Calculated properties

We ran GGA-PBEsol on a (11-20) slab of hexagonal SnTaS2 (space group P63/mmc) (8.2 Å film) and found that its work function is 4.13 eV.
When a (110) slab of tetragonal Ru2TaTi (space group P4/mmm) (6.5 Å film) is calculated with GGA-PBEsol, the work function is 4.67 eV.